First-principles data

formula, symmetry, system, functional, calculated smallest direct gap [eV]
Pb2Sn2MgTe5, R3m, -, HSE06 hybrid DFT, 0.799
Ba2MgS2Br2, I4/mmm, +3.6% biaxial strain in the (001) plane, r²SCANh, 4.061